Computed values

compound  symmetry  system  method  result
Cd$_2$Ba$_4$Sb$_3$P  Cm, #8  in the Ba$_4$Zn$_2$Sb$_3$P lattice  GGA-PBEsol  theoretical direct band gap 0.421 eV
LiCa4Ga3N6  Im-3m  -  r²SCAN  theoretical band-gap energy 1.1 eV
SnSr$_2$O$_4$  Cmce, #64  at p = 2.5 GPa  HSE  d$_{max}$ from O to its first coordination shell 2.045 Å; volumetric change -1.925 %
Th$_2$NAsO  P3m1, #156  (0001) in-plane biaxial strain of +1.5%  PBE0  theoretical band-gap energy 2.3 eV